a-HfO2 slab with 6.7 surface OH per nm², reaction O-H* + Hf(NMe2)4 → O-Hf(NMe2)3* + HNMe2 (Hf(NMe2)4 = tetrakis(dimethylamido)hafnium) at a full inhibitor layer of phenylphosphonic acid (bound by PhPO3H2 + OH* → PC6H5O3* + H* + H2O; 3.3 per nm²), less one molecule per cell,, 1.19 nm² surface unit cell by ωB97M-V//r2SCAN+rVV10 (remark: not checked against measurements; one patch of a glass that a learned potential made) => transition-state energy (relative to the separated reactants) -0.73 eV, activation barrier (from the adsorbed state) 0.44 eV, shift of the transition-state energy by the inhibitor (inhibited less uninhibited surface, each at its best site) 1.40 eV, reaction energy (from the separated reactants to the adsorbed products) -2.03 eV, reaction energy (from the separated reactants to the separated products) -2.95 eV
bare Cu(111), reaction HfCl4 → HfCl3* + Cl* at a full inhibitor layer of butylsilane (bound by SiH3(nBu) → SiC4H11* + ½ H2; 6.1 per nm²), 1.48 nm² cell, gas at 10 Pa by transition-state theory on optB88-vdW//r2SCAN+rVV10 (remark: not checked against measurements; a surface atom is drawn up, over an unknown barrier; from a constrained structure, not a true saddle; with estimated vibrations) => Arrhenius activation energy of the reaction from the adsorbed state (250 °C) 4.80 eV, log10 of the rate constant of the reaction from the adsorbed state in s⁻¹ (250 °C) -33.5, log10 of the reaction probability per collision (250 °C) -46.7
bare TiN(100), reaction C2H3O2* + H2 → AcOH + H* at a full inhibitor layer of acetic acid (bound by AcOH → C2H3O2* + ½ H2; 5.6 per nm²), 1.78 nm² cell, gas at 10 Pa by transition-state theory on optB88-vdW//r2SCAN+rVV10 (remark: r2SCAN+rVV10 missed its lab check on layers' densities and losses) => Arrhenius activation energy of desorption of the gaseous product (250 °C) 1.83 eV, log10 of the rate constant of desorption of the gaseous product in s⁻¹ (250 °C) 0.3
a-MoO3 surface (4.1 OH nm⁻²) representing the native oxide of molybdenum, reaction O-H* + HfCl4 → O-HfCl3* + HCl at a full inhibitor layer of pyridine (bound by pyridine → C5H4N* + H*; 2.0 per nm²), less one molecule per cell,, 1.46 nm² surface unit cell by rev-vdW-DF2//r2SCAN+rVV10 (remark: not checked against measurements; a structure isn't fully relaxed; one patch of a glass that a learned potential made) => reaction energy (from the separated reactants to the adsorbed products) -1.34 eV
a-Si3N4 with 4.3 F/nm² and 4.3 NH/nm², reaction Ru(EtCp)2 → Ru(EtCp)* + EtCp* (opening one of the surface's Si-N bonds; Ru(EtCp)2 = bis(ethylcyclopentadienyl)ruthenium), 1.16 nm² surface unit cell by r2SCAN+rVV10 (remark: this method missed its lab check on barriers; its edge-sharing tetrahedra may be unusually reactive; one patch of a glass that a learned potential made; the slab has a lower form) => transition-state energy (relative to the separated reactants) 2.10 eV
H/Si0.5Ge0.5(100)-(2×1) (two H per dimer, one on each atom), reaction Ge-H* + Si3H8 → Ge-SiH(SiH3)2* + H2, 10 Pa gas pressure, 1.22 nm² cell by transition-state theory on ωB97M-V//r2SCAN+rVV10 (remark: not checked against measurements; one random arrangement of the alloy) => Arrhenius activation energy of desorption of the gaseous product (250 °C) 0.01 eV, log10 of the rate constant of desorption of the gaseous product in s⁻¹ (250 °C) 12.1
(101) face of α-cristobalite (SiO2) bearing 4.9 single silanol groups per square nanometer, tricarbonyl(trimethylenemethane)ruthenium adsorbed, 1.63 nm² surface unit cell by r2SCAN+rVV10 => change in the cell's dipole moment on adsorption (positive if its positive end points outward) 0.29 e Å, zero-point correction to the adsorption energy 0.02 eV, harmonic entropy of adsorption (250 °C, 1 bar) -167 J/(mol K)
clean Ir(111), reaction Ru(tmm)(CO)3 → C7H5O3Ru* + H* (by C-H scission; Ru(tmm)(CO)3 = tricarbonyl(trimethylenemethane)ruthenium) at a full inhibitor layer of aniline (bound by aniline → aniline*; 1.3 per nm²), less one molecule per cell,, 10 Pa gas pressure, 1.59 nm² cell by transition-state theory on optB88-vdW//r2SCAN+rVV10 (remark: not checked against measurements; assumes that the H is carried off; with estimated vibrations) => log10 of the net rate per site in s⁻¹, ignoring competing reactions (150 °C) 4.2, log10 of the net rate per site in s⁻¹, ignoring competing reactions (250 °C) 4.2, log10 of the net rate per site in s⁻¹, ignoring competing reactions (350 °C) 4.1
hydroxylated monoclinic ZrO2(-111) slab with 4.5 bridging OH groups per square nanometre, bearing the O-H* + MoO2Br2 → O-MoO2Br* + HBr product, reaction MoO2Br* + H2 → (MoO2Br·H2)* (with its H-H bond parted), 1.33 nm² surface unit cell by optB88-vdW//r2SCAN+rVV10 (remark: not checked against measurements; a structure isn't fully relaxed) => reaction energy (from the separated reactants to the adsorbed products) 0.40 eV
clean distorted cubic-phase TaN(100), reaction Hf(NMe2)4 → C8H23HfN4* + H* (by C-H scission, on the surface's metal atoms; Hf(NMe2)4 = tetrakis(dimethylamido)hafnium), 1.54 nm² surface unit cell by RPBE//r2SCAN+rVV10 (remark: r2SCAN+rVV10 missed its lab check on barriers; a structure isn't fully relaxed; its electronic state is in doubt; the ideal slab's distortion is peculiar to this cell) => transition-state energy (relative to the separated reactants) 0.80 eV
OH-covered wurtzite CoO(0001) (5.7 bridging OH/nm²) as a model for the native oxide on Co, reaction C3H9Si* + H2O → C3H10OSi + H* at a full inhibitor layer of (dimethylamino)trimethylsilane (bound by SiMe3(NMe2) + H* → SiC3H9* + C2H7N; 2.8 per nm²), 1.40 nm² surface unit cell by r2SCAN+rVV10 => length of the new H-O bond in the product 0.96 Å
amorphous WO3 with 4.1 OH per nm² (a model of tungsten's native oxide), carrying the product of Mo(PhEt)2 → Mo(PhEt)* + PhEt, H2 adsorbed, 1.46 nm² cell by transition-state theory on optB88-vdW//r2SCAN+rVV10 (remark: not checked against measurements; one patch of a glass that a learned potential made; the precursor's own reaction is doubtful) => Arrhenius activation energy of molecular desorption (250 °C) 0.05 eV, log10 of the rate constant of molecular desorption in s⁻¹ (150 °C) 12.5, log10 of the rate constant of molecular desorption in s⁻¹ (250 °C) 12.7, log10 of the rate constant of molecular desorption in s⁻¹ (350 °C) 12.7, log10 of the rate constant of molecular desorption in s⁻¹ (450 °C) 12.8
bare Ru(0001), reaction Si(NCO)4 → Si(NCO)3* + NCO*, 1.01 nm² cell by r2SCAN+rVV10 => Si-N distance at the transition state (a bond that the reaction breaks) 2.09 Å, lower bound on the transition state's imaginary frequency 109 cm-1, zero-point correction to the transition-state energy (relative to the separated reactants) -0.12 eV
clean W(110), reaction W(CO)6 → W(CO)5* + CO* at a full inhibitor layer of butanethiol (bound by BuSH → C4H9S* + ½ H2; 6.1 per nm²), 1.48 nm² surface unit cell by rev-vdW-DF2//r2SCAN+rVV10 (remark: not checked against measurements; other bonds change too; the inhibitors move aside, over an unknown barrier; the top may be a constrained point on the way into the layer) => transition-state energy (relative to the separated reactants) 5.65 eV, shift of the transition-state energy by the inhibitor (inhibited less uninhibited surface, each at its best site) 10.26 eV
disordered RuO2 on Ru(0001) with an OH density of 3.8 nm⁻² (ruthenium native-oxide model), reaction C4H9S* + H2 → BuSH + H* at a full inhibitor layer of butanethiol (bound by BuSH + OH* → C4H9S* + H2O; 3.8 per nm²), 1.57 nm² surface unit cell by RPBE//r2SCAN+rVV10 (remark: r2SCAN+rVV10 missed its lab check on layers' densities and losses; its electronic state is in doubt; one patch of a glass that a learned potential made; other bonds change too) => reaction energy (from the separated reactants to the separated products) -0.03 eV
hydroxyl-covered hexagonal La2O3(0001) (OH coverage 10.0 nm⁻²), reaction MoCl5 → MoCl4* + Cl* at a full inhibitor layer of aniline (bound by aniline + OH* → C6H6N* + H2O; 3.3 per nm²), less one molecule per cell,, 1.20 nm² surface unit cell by rev-vdW-DF2//r2SCAN+rVV10 (remark: not checked against measurements; a surface atom is drawn up, over an unknown barrier; from a constrained structure, not a true saddle; other bonds change too; the slab has a lower form; the surface has many forms, and lower ones may exist) => transition-state energy (relative to the separated reactants) -2.54 eV, shift of the transition-state energy by the inhibitor (inhibited less uninhibited surface, each at its best site) 1.11 eV
bare Mo(110), reaction [C6H13S]* + MoO2Cl2 → Cl* + [C6H13S]MoO2Cl* at a full inhibitor layer of hexanethiol (bound by HexSH → C6H13S* + ½ H2; 5.9 per nm²), less one molecule per cell,, 1.54 nm² cell by optB88-vdW//r2SCAN+rVV10 (remark: not checked against measurements; other bonds change too; the reference layer relaxed to a lower form) => reaction energy (from the separated reactants to the adsorbed products) -3.23 eV, reaction energy (from the separated reactants to the separated products) 1.85 eV
amorphous Al2O3 with 7.2 OH per nm², H2 adsorbed on a full inhibitor layer of trimethoxy(phenyl)silane (bound by SiPh(OMe)3 + H* → SiC8H11O2* + CH4O; 1.8 per nm²), 1.11 nm² cell by ωB97M-V//r2SCAN+rVV10 (remark: r2SCAN+rVV10 missed its lab check on layers' densities and losses; one patch of a glass that a learned potential made; the slab has a lower form) => molecular adsorption energy (negative if bound) -0.12 eV
hydroxylated wurtzite ZnO(0001), with 5.6 bridging OH per nm², bis(cyclopentadienyl)ruthenium adsorbed, 1.08 nm² cell, gas at 10 Pa by transition-state theory on HSE06-D3(BJ)//r2SCAN+rVV10 (remark: not checked against measurements; the polar slab has an unscreened field) => log10 of the equilibrium fractional coverage by the intact molecule, ignoring reactions (250 °C) -4.9
amorphous InGaZnO4 with 6.9 OH per nm², reaction O-H* + Hf(OtBu)4 → O-Hf(OtBu)3* + tBuOH (Hf(OtBu)4 = tetrakis(tert-butoxo)hafnium), 2.33 nm² cell by HSE06-D3(BJ)//r2SCAN+rVV10 (remark: r2SCAN+rVV10 missed its lab check on barriers; includes a rearrangement of the surface; one patch of a glass that a learned potential made; the adsorbed molecule has a nearly broken bond; the slab has a lower form) => activation barrier (from the adsorbed state) 0.30 eV